First-principles data

| formula | symmetry | theory | formation energy [eV/atom] |
|---|---|---|---|
| BaCu3O4 (barium copper oxide) | P4/mmm, #123 | r²SCAN | -1.29 |
| PtTiSe4 (platinum titanium selenide) | P2/m, #10 | HSE06+D3 | -0.78 |
| PoSeS | P3m1 | r²SCAN+rVV10 | -0.10 |
| Co2VO4 (cobalt vanadium oxide) | I41/amd, #141 | r²SCAN+U | -1.76 |